First-principles data

Task: estimate the r2SCAN+rVV10 with HSE06 band edges result for Fm-3m TaN(100) on Fm-3m ScN(100), fit 2 (remark: this method failed a lab check: a barrier's change between two metals on one substrate).
Answer: E_c − E_F at the interface -0.180 eV and E_F − E_v at the interface 1.10 eV

Q: What does r2SCAN+rVV10 with HSE06 band edges give for an Ag(100) contact to NaTmS2(10-14), coincidence cell 2 (remark: this method failed a lab check: a barrier's change between two metals on one substrate; 4f levels left out)?
A: The E_c − E_F at the interface is 0.837 eV and the E_F − E_v at the interface is 2.33 eV.

Task: estimate the r2SCAN with HSE06 band edges result for a ScAs contact to GaAs(001) (remark: this method failed a lab check: a barrier's change between two contacts on one III–V crystal; this method failed a lab check: a barrier's change between two nitrides or other such compounds on Si or Ge).
Answer: E_c − E_F at the interface 1.06 eV and E_F − E_v at the interface 0.166 eV
In experiments on ScAs on GaAs, the Schottky barrier for electrons is 0.81 eV (n-type).

Q: What does r2SCAN+rVV10 with HSE06 band edges give for an Au(111) contact to ThO2(111) (remark: this method failed a lab check: a barrier's change between two metals on one substrate)?
A: The E_c − E_F at the interface is 3.17 eV and the E_F − E_v at the interface is 2.86 eV.

Q: What does r2SCAN with HSE06 band edges give for a CoAl contact to AlSb(001) (remark: this method failed a lab check: a barrier's change between two contacts on one III–V crystal; this method failed a lab check: a barrier's change between two nitrides or other such compounds on Si or Ge)?
A: The E_c − E_F at the interface is 0.989 eV and the E_F − E_v at the interface is 0.582 eV.

Q: What does r2SCAN with HSE06 band edges give for a ZrSi2 contact to CdTe(001) (remark: this method failed a lab check: a barrier's change between two contacts on one III–V crystal; this method failed a lab check: a barrier's change between two nitrides or other such compounds on Si or Ge)?
A: The E_c − E_F at the interface is 0.507 eV and the E_F − E_v at the interface is 0.736 eV.

Task: estimate the r2SCAN+rVV10 with HSE06 band edges result for a Zr9S2(001) contact to RbN3(001) (remark: this method failed a lab check: a barrier's change between two metals on one substrate).
Answer: E_c − E_F at the interface 2.08 eV and E_F − E_v at the interface 3.48 eV

Task: estimate the r2SCAN+rVV10 with HSE06 band edges result for an Ag2F(10-10) contact to ZnSe(110) (remark: this method failed a lab check: a barrier's change between two metals on one substrate).
Answer: E_c − E_F at the interface 1.43 eV and E_F − E_v at the interface 0.916 eV

Q: What does r2SCAN with HSE06 band edges give for a Ti2AlC contact to AlSb(110) (remark: this method failed a lab check: a barrier's change between two contacts on one III–V crystal; this method failed a lab check: a barrier's change between two nitrides or other such compounds on Si or Ge)?
A: The E_c − E_F at the interface is 0.676 eV and the E_F − E_v at the interface is 0.895 eV.

Q: What does r2SCAN+rVV10 with HSE06 band edges give for a TiN(100) contact to BeSiN2(100) (remark: this method failed a lab check: a barrier's change between two metals on one substrate)?
A: The E_c − E_F at the interface is 3.49 eV and the E_F − E_v at the interface is 3.01 eV.

Task: estimate the r2SCAN+rVV10 with HSE06 band edges result for the HfO2(111) (baddeleyite type)/Ta(110) interface.
Answer: E_c − E_F at the interface 1.51 eV

Task: estimate the r2SCAN+rVV10 with HSE06 band edges result for TaC(100)/monolayer arsenene (remark: this method failed a lab check: a barrier's change between two contacts, against spectra).
Answer: E_c − E_F at the interface 0.286 eV and E_F − E_v at the interface 1.82 eV